Computed values

Within harmonic transition-state theory on RPBE//rev-vdW-DF2, the reaction MoF6* + B* → MoF5* + BF* on Mo(110) (remark: an adsorbed state has a lower form, perhaps behind a barrier; further bonds break past the saddle) is found to have a log10 of the forward rate constant in s⁻¹ (200 °C, per site at unit coverages) of 6.9, a log10 of the forward rate constant in s⁻¹ (300 °C, per site at unit coverages) of 8.1 and a log10 of the forward rate constant in s⁻¹ (400 °C, per site at unit coverages) of 8.9.
Within harmonic transition-state theory on rev-vdW-DF2, *CH2CHCHCHO + *O → *CH2CHCHCO + *OH on Ru(0001) (remark: this method missed its lab check on barriers) is found to have a log10 of the forward rate constant in s⁻¹ (200 °C, per site at unit coverages) of -0.9, a log10 of the forward rate constant in s⁻¹ (300 °C, per site at unit coverages) of 1.6, a log10 of the forward rate constant in s⁻¹ (400 °C, per site at unit coverages) of 3.3 and a log10 of the backward rate constant in s⁻¹ (300 °C, per site at unit coverages) of 4.6.